Simulation summary

r²SCAN+rVV10 gives Ge3SbTe5Tl [R3m] a density of 6.69 g/cm³, an energy relative to the most stable decomposition products of 26 meV atom⁻¹ and a cohesive energy Ec of 3.10 eV/atom.
r2SCAN gives a (111) slab of Hf15NiO32 [P1] (ISPIN = 1) (remark: may be polar) a specific surface energy of 1.4 J m⁻².
r²SCAN+rVV10 gives La2O7Sn2 [Fd-3m] a magnetization M of 0.0 Bohr magnetons per atom.
r²SCAN+U gives Ba3Cr4O32P8Y [C2] a cell volume per atom of 13 Å^3/atom.